First-principles data

ωB97X-D3(BJ) predicts that the reactant complex of the gas-phase ligand exchange NiCl2 + Si(CH3)3(N(CH3)2) → Ni(N(CH3)2)Cl + SiCl(CH3)3 (triplet state) has a Ni-Cl internuclear distance for the bond broken in going from reactants to products of 2.15 Å, a Mayer bond order of the Ni–Cl bond broken in the reaction of 0.93, a Si-N internuclear distance for the bond broken in going from reactants to products of 1.82 Å, a Mayer bond order of the Si–N bond broken in the reaction of 0.78, a r_Ni–N (bond formed during the reaction) of 2.04 Å and a MBO(Ni–N) for the bond formed during the reaction of 0.49.
r²SCAN predicts that a copper interstitial (Cu_i) in CdTe (in the lowest-lying minimum on its diffusion path) (remark: a rival form or path lies close; not checked against measurements) has a V_rel (q = +1, EF = VBM) of 12.6 Å³ and a relaxation volume (charge state +1, electron reservoir at the CBM) of 25.4 Å³.
ωB97M-V//r²SCAN+rVV10 gives hydroxylated bixbyite In2O3(111) (3.4 bridging OH per nm²) with adsorbed ClF3 (coverage 0.56 × 10¹⁴ cm⁻², molecular state) (remark: not checked against measurements; partly dissociated, with a bond stretched by over 18%; at best metastable, as a reacted form is lower in r2SCAN+rVV10) an energy of adsorption, negative when adsorption is favorable of -1.56 eV.
RPBE//r²SCAN+rVV10 gives the reaction Zr(tfac)2* + 2 F* → Zr vacancy + ZrF2(tfac)2(g) (tfac = trifluoroacetylacetonate) at a top Zr atom (originally bonded to 6 F; already out on the surface, 6.4 Å from its lattice site) on fluorinated m-ZrO2(-111) with 18.0 F/nm² (rebuilt surface, 1.33 nm² simulation cell) (remark: not checked against measurements; crowded by its periodic images; the surface has many rebuilt forms, and lower ones may exist; the surface is metastable, as it has a lower form) an etch product desorption energy of 0.32 eV.
r²SCAN-D4/SMD//B3LYP-D4 with no outer waters predicts that the aqueous conversion of [Mn(C4H3O6)(H2O)3]⁻ (octahedral, sextet, ligand bound by 1 alcohol O and 2 carboxyl O, protonated at alcohol O) to [Mn(C4H4O6)(OH)(H2O)3]⁻ (octahedral, sextet, ligand bound by 2 carboxyl O, protonated at alcohol O ×2) (balanced by liquid water; ligand, in any protonation state: L-tartrate) (remark: not checked against measurements) has a Gibbs energy change under standard-state conditions at 25 °C of 0.2 kJ mol⁻¹.
LC-ωPBE-D3(BJ)/SMD//B3LYP-D4 gives HO2⁻ cleavage of the Si–N bond in Si(OH)2F–NHSiH3 (Si3N4 cluster model) in aqueous solution, without O–O bond scission (1 M etchant, 3 more waters treated explicitly, associative channel) (remark: this method missed its lab check; the change with temperature is unreliable; ωB97M-V's Si-N barriers are far below those from measured etch rates) a log10 of the Eyring rate constant per bond (s⁻¹) at 80 °C and 1 M etchant of 6.1.
r²SCAN+rVV10 predicts that the band of the N-C stretch of CH2 bonded to C and N (mixed with the N-C stretch of CH3 bonded to N; the higher in wavenumber of 2 such; 3 modes per cell) at the reacting site after the step N-H* + Hf(NEtMe)4 → N-Hf(NEtMe)3* + HNEtMe on Si(100)-(2×1) surface made up of H–Si–Si–NH2 dimers with all NH2 groups on one side of the row (supercell cross-section 1.2 nm²) (remark: the product may have lower forms) has an average interatomic distance in the bonds that stretch of 1.453 Å, a Cartesian force constant of the bonded pair projected onto the bond axis of 18.6 eV/Å² and a relative contribution of the named vibration to the band of 44 %.
PBEsol ΔSCF on r²SCAN geometries predicts that an N atom (bonded to 5 Ti at 1.96 to 2.11 Å; 2.2 Å from the defect's centre; 1.1 Å into the electrode from the electrode's outer plane that the polarization points towards) at a Ti vacancy (2.3 Å into the electrode from the electrode's outer plane that the polarization points towards) in a stack of orthorhombic Hf0.5Zr0.5O2 sandwiched between two TiN(111) electrodes with 5.6 extra O/nm² (remark: atoms' shifts narrowly missed their lab check; one small model of the interface; the oxide has a head-to-head domain wall) has a N 1s CEBE (zero at EF, scale calibrated to one measured line) of 397.31 eV, an EB(N 1s) − mean EB(N 1s, defect-free electrode interior) of 0.07 eV, an initial-state N 1s CLS vs. the mean electrode-interior line without the defect of -0.06 eV and a final-state contribution to the N 1s core-level shift relative to the mean line inside the electrode without the defect of 0.13 eV.
r²SCAN predicts that Cd on Ga's site next to N on P's site in zinc-blende GaP (space group F-43m) (charge -1) (remark: such values missed their lab check, which had only other elements; one k-point can split like atoms by about 0.3 eV) has an initial-state Ga 2p core-level binding-energy shift relative to the perfect crystal, averaged over 3 atoms 2.5 Å from the defect center of -0.07 eV, an initial-state P 2p core-level binding-energy shift relative to the perfect crystal, averaged over 3 atoms 3.2 Å from the defect center of -0.71 eV, an initial-state P 2p core-level binding-energy shift relative to the perfect crystal, averaged over 5 atoms 3.9 Å from the defect center of -0.24 eV, an initial-state Ga 2p core-level binding-energy shift relative to the perfect crystal, averaged over 5 atoms 4.1 Å from the defect center of -0.42 eV and an initial-state P 2p core-level binding-energy shift relative to the perfect crystal, averaged over 3 atoms 4.6 Å from the defect center of -0.26 eV.
r²SCAN gives interstitial C next to interstitial O in 4H-SiC (space group P63mc) (net spin 0 μB at charge 0 and 1 μB at charge -1, in a metastable form at charge 0) (remark: such values missed their lab check) an E_rel (q = 0, from the q = -1 geometry) of 0.43 eV, a Huang–Rhys factor in charge state 0, starting from the geometry of charge state -1 of 5.4, an energy of the effective phonon mode at charge 0, 1D configuration coordinate for the 0/-1 transition of 74 meV, an E_rel (q = -1, from the q = 0 geometry) of 0.45 eV, a Huang–Rhys factor in charge state -1, starting from the geometry of charge state 0 of 5.4 and an energy of the effective phonon mode at charge -1, 1D configuration coordinate for the 0/-1 transition of 77 meV.
HSE06-D3(BJ)//r²SCAN+rVV10 predicts that the etch reaction PdCl2(s) + H2O(g) → PdCl(OH)(g) + HCl(g) of PdCl2(s) (space group Pnnm) (remark: only r2SCAN+rVV10 has a lab check's verdict; another spin state is close in energy) has an overall reaction energy per atom removed of 3.89 eV.
r²SCAN+rVV10 predicts that a shorted capacitor of monoclinic (P21/c) Hf0.5Zr0.5O2 (001) between N-ended TiN(111) electrodes (8 cation planes thick, ordered alloy, clamped to the polar phase's lattice, twofold axis a along the polar phase's long axis, rock-salt TiN strained to fit the film, abrupt single-domain model) (remark: not checked against measurements; an electrode reconstructed) has a zero-field surface-normal polarization of the local structure at mid-thickness (cubic fluorite taken as P = 0) of 0.3 μC/cm², a D at the film center of 0.6 μC/cm² and a through-thickness strain in the middle of the film relative to bulk strained to the same in-plane lattice of 0.6 %.
DD-r²SCAN gives silicon on the aluminum site (Si_Al) in alpha-Al2O3 (space group R-3c, rhombohedral) (total magnetic moment 1 μB for q = -2 and 0 μB for q = -3) (remark: such values missed their lab check) a vertical optical ionization energy, electron to the conduction band, initial charge state -3 of 3.90 eV and a vertical photoluminescence energy for hole capture at charge -3 of 6.25 eV.
r²SCAN on HSE06 geometries gives a complex of a nitrogen monovacancy and a hydrogen interstitial (V_N–H_i) in zinc-blende BN (charge +1, spin 1/2, about C3v symmetry, nucleus: B with 4 N at 1.55 to 1.59 Å, 4.3 Å from the atom with the most spin, mean of 3 alike) (remark: in a test radical the isotropic part was over 25% off the all-electron value) an isotropic hyperfine parameter a for ¹¹B of 7.74 MHz and a b(¹¹B) (A∥ = a + 2b) of 0.97 MHz.
r²SCAN+rVV10 predicts that the reaction As-As + HF → As-F + H-As of one molecule with one As-As bond in As2Se3 in the amorphous state (at one typical 2.52 Å bond, attacked As bonded to 2 Se and 1 As, leaving As bonded to 2 Se and 1 As at 93° and 106° to the bond) (remark: barely checked against measurements; a learned potential made the glass; probably about 0.2 eV too low, to judge by coupled cluster on molecules; the highest of 3 saddles; a higher saddle may lie on the way) has a ΔE‡ (relative to the separated gas molecule and glass) of 1.38 eV and a barrier height from the molecule's lowest-energy configuration adjacent to the bond of 1.47 eV.
DFT-LDA predicts that polar orthorhombic (Pca21) HfO2 with Al on 12.5% of the cation sites and compensating vacancies on 3.12% of the O sites (clamped to the polar phase's (001) plane at 0% biaxial strain, in its own lowest orientation, one quasi-random Hf28Al4O62 cell) (remark: not checked against measurements) has a shortest lattice parameter of the pseudocubic cell of 4.937 Å, an intermediate pseudocubic lattice constant of 4.979 Å and a long-axis lattice parameter of the pseudocubic cell of 5.182 Å.